With DFT (r2SCAN), we obtain for layered perovskite Nb2Sr2O7 (Cmc21, #36) a C11 of 305 GPa, a C12 of 59.7 GPa, a C13 of 122 GPa, a C22 of 130 GPa, a C23 of 49.8 GPa and a C33 of 190 GPa.

With DFT (r2SCAN), we obtain for NdCsP4O12 (P21, #4) a C46 of 4.2 GPa.

Calculations on Mn2ZnGeO6 (R3, #146) with r²SCAN+U and HSE06 yield a C11 of 339 GPa, a C12 of 152 GPa, a C13 of 104 GPa, a C33 of 248 GPa, a C44 of 44.8 GPa and a C14 of 16.6 GPa.

With r²SCAN and HSE06, we obtain for MnSiN2 (Pna21) a C11 of 315 GPa, a C12 of 131 GPa, a C13 of 107 GPa, a C22 of 319 GPa, a C23 of 134 GPa and a C33 of 365 GPa.

Calculations on CaFe2O7B2 (R32, #155) with r²SCAN+U and HSE06 yield a C11 of 158 GPa, a C12 of 73.6 GPa, a C13 of 62.6 GPa, a C33 of 130 GPa, a C44 of 10.3 GPa and a C14 of 5.7 GPa.

Calculations on Sc6Ba5O14 (Cmc21, #36) with DFT (r2SCAN) yield a C11 of 97.4 GPa, a C12 of 46.6 GPa, a C13 of 49.1 GPa, a C22 of 97.9 GPa, a C23 of 42.3 GPa and a C33 of 105 GPa.

Calculations on VNa3OS3 (Cmc21, #36) with DFT (r2SCAN) yield a C11 of 60.5 GPa, a C12 of 17.7 GPa, a C13 of 19.1 GPa, a C22 of 53.3 GPa, a C23 of 17.0 GPa and a C33 of 51.4 GPa.

With PBEsol+U, we obtain for BaFeF4 (Cmc21) a C11 of 143 GPa, a C12 of 39.3 GPa, a C13 of 54.9 GPa, a C22 of 74.7 GPa, a C23 of 37.8 GPa and a C33 of 65.7 GPa.

With DFT (r2SCAN), we obtain for GaAlP2 (P-4m2) a C11 of 172 GPa, a C12 of 32.0 GPa, a C13 of 64.0 GPa, a C33 of 140 GPa, a C44 of 69.1 GPa and a C66 of 37.7 GPa.

With r²SCAN+rVV10 and r²SCAN, we obtain for Zn2Cd2TeSe3 (C2, #5) a C46 of 0.2 GPa.

With DFT (r2SCAN), we obtain for Be3Cd4Si3O12Te (P-43n, #218) a C11 of 168 GPa, a C12 of 98.5 GPa and a C44 of 50.9 GPa.

Calculations on C3H5NO2SZn (P212121, #19) with r²SCAN+rVV10 and r²SCAN yield a C11 of 35.3 GPa, a C12 of 11.8 GPa, a C13 of 14.9 GPa, a C22 of 51.1 GPa, a C23 of 15.4 GPa and a C33 of 51.5 GPa.

With r²SCAN+rVV10 and r²SCAN, we obtain for SnInO2F (P4mm, #99) a C11 of 141 GPa, a C12 of 69.9 GPa, a C13 of 49.1 GPa, a C33 of 63.4 GPa, a C44 of 12.5 GPa and a C66 of 82.1 GPa.

With DFT (r2SCAN), we obtain for defect chalcopyrite Al2HgSe4 a C16 of 1.0 GPa.

Calculations on ZnNa2Ge2S6 (Cc, #9) with DFT (r2SCAN) yield a C46 of 2.2 GPa.

Calculations on K2Se2 (P-62m, #189) with r²SCAN+rVV10 and r²SCAN yield a C11 of 33.3 GPa, a C12 of 17.2 GPa, a C13 of 11.4 GPa, a C33 of 28.5 GPa and a C44 of 11.6 GPa.

Calculations on Cu4Ge3SiO12 (Pmm2, #25) with r²SCAN+rVV10 and HSE06 yield a C11 of 351 GPa, a C12 of 30.3 GPa, a C13 of 38.4 GPa, a C22 of 48.3 GPa, a C23 of 43.5 GPa and a C33 of 72.1 GPa.

With DFT (r2SCAN), we obtain for monoclinic Cu2SiS3 a C11 of 152 GPa, a C12 of 60.6 GPa, a C13 of 52.2 GPa, a C22 of 157 GPa, a C23 of 54.0 GPa and a C33 of 157 GPa.

With r²SCAN+rVV10 and r²SCAN, we obtain for GaZnAgSe3 (Cm, #8) a C46 of -7.5 GPa.

Calculations on CuAu-ordered GaAs0.5P0.5 with DFT (r2SCAN) yield a C11 of 159 GPa, a C12 of 25.7 GPa, a C13 of 55.2 GPa, a C33 of 130 GPa, a C44 of 66.1 GPa and a C66 of 37.1 GPa.

With DFT (r2SCAN), we obtain for AlCuTeSe (Cc, #9) a C46 of -1.0 GPa.

Calculations on Rb2V3O8 (P4bm) with r²SCAN+U and HSE06 yield a C11 of 117 GPa, a C12 of 57.7 GPa, a C13 of 22.1 GPa, a C33 of 32.5 GPa, a C44 of 13.7 GPa and a C66 of 39.1 GPa.

With DFT (r2SCAN), we obtain for CaHfV2O8 (I-4m2) a C11 of 274 GPa, a C12 of 56.1 GPa, a C13 of 94.2 GPa, a C33 of 357 GPa, a C44 of 49.4 GPa and a C66 of 23.7 GPa.

Calculations on SrLaMnTaO6 (Pc) with r²SCAN+U and HSE06 yield a C44 of 83.0 GPa, a C55 of 74.8 GPa, a C66 of 55.7 GPa, a C15 of 1.8 GPa, a C25 of -4.2 GPa and a C35 of 4.6 GPa.

Calculations on IrPtBaO6 (P312, #149) with r²SCAN and HSE06 yield a C11 of 182 GPa, a C12 of 106 GPa, a C13 of 65.8 GPa, a C33 of 111 GPa, a C44 of 34.5 GPa and a C15 of -12.4 GPa.

With r²SCAN+U and HSE06, we obtain for Al2Fe3Si3O12 (Cc, #9) a C44 of 94.8 GPa, a C55 of 99.0 GPa, a C66 of 95.0 GPa, a C15 of -0.4 GPa, a C25 of 0.0 GPa and a C35 of -0.3 GPa.

Calculations on AlNiGd3S7 (P63, #173) with r²SCAN and HSE06 yield a C11 of 113 GPa, a C12 of 34.7 GPa, a C13 of 48.5 GPa, a C33 of 107 GPa and a C44 of 39.6 GPa.

With DFT (r2SCAN), we obtain for TaGaZn2N4 (Pmn21, #31) a C44 of 65.2 GPa, a C55 of 67.9 GPa and a C66 of 69.0 GPa.

With DFT (r2SCAN), we obtain for PtCuPS2 (Cmc21, #36) a C44 of 35.6 GPa, a C55 of 55.2 GPa and a C66 of 58.7 GPa.

With r²SCAN+rVV10 and HSE06, we obtain for MnMg3Te4 (Pmn21, #31) a C11 of 57.1 GPa, a C12 of 33.2 GPa, a C13 of 28.3 GPa, a C22 of 57.1 GPa, a C23 of 28.3 GPa and a C33 of 63.8 GPa.

With r²SCAN+rVV10 and r²SCAN, we obtain for MgCdTe2 (Amm2) a C11 of 55.2 GPa, a C12 of 13.0 GPa, a C13 of 21.9 GPa, a C22 of 34.6 GPa, a C23 of 16.5 GPa and a C33 of 27.3 GPa.

With r²SCAN+rVV10 and r²SCAN, we obtain for Al5Sb3Se3 (Pmm2, #25) a C11 of 91.4 GPa, a C12 of 11.7 GPa, a C13 of 25.3 GPa, a C22 of 90.9 GPa, a C23 of 27.5 GPa and a C33 of 55.4 GPa.